Simulation summary

Compound; Symmetry; System; Method; Maximum PF/τ at 300 K [×10¹⁰ W/(m K² s)]; Maximum PF/τ at 600 K [×10¹⁰ W/(m K² s)]; Maximum PF/τ at 900 K [×10¹⁰ W/(m K² s)]
trigonal CaCd2P2; P-3m1; electrons; HSE06 + SOC; 16; 52; 93